DFT results

- Hf2InGa in P4/mmm: r2SCAN meta-GGA calculated band gap with spin-orbit coupling 0.00 eV
- Mo2Ni5Pt2 in C2/m: r2SCAN meta-GGA calculated band gap with spin-orbit coupling 0.00 eV
- Ti6Pd5Sn in Cmmm: r2SCAN meta-GGA calculated band gap with spin-orbit coupling 0.00 eV
- Hg2GaBr in P21/m: HSE06 hybrid DFT calculated band gap with spin-orbit coupling 0.00 eV
- HoRe2 in P63/mmc: r2SCAN meta-GGA (remark: 4f levels left out) calculated band gap with spin-orbit coupling 0.00 eV
- Au5GaSn in P4/mmm: r2SCAN meta-GGA calculated band gap with spin-orbit coupling 0.00 eV
- CsKHg2SbAs in P3m1: HSE06 hybrid DFT calculated band gap with spin-orbit coupling 0.00 eV
- RaTeSe2 in Pm: HSE06 hybrid DFT calculated band gap with spin-orbit coupling 0.00 eV
- Si2Te in Cmcm: HSE06 hybrid DFT calculated band gap with spin-orbit coupling 0.05 eV
- Cs3Na2HgF9 in P-3m1: r2SCAN meta-GGA calculated band gap with spin-orbit coupling 0.00 eV
- Gd2AlSiI2 in P3m1: r²SCAN+rVV10 calculated band gap with spin-orbit coupling 0.00 eV
- Sc4SiTeSe2 in P2/m: HSE06 hybrid DFT calculated band gap with spin-orbit coupling 0.00 eV